crystal & space group & system & method & result \\
\hline
orthorhombic NY3Zn & Pnma, no. 62 & neutral V_{Y}, site 8d at 0.24 0.04 0.74, Y-rich & r²SCAN & unrelaxed formation energy E_f 3.67 eV \\
orthorhombic P4Pd2Sr & Fddd, no. 70 & neutral V_{P}, P-rich & r²SCAN & unrelaxed formation energy E_f 1.96 eV; ΔM_net 0.0 Bohr magnetons \\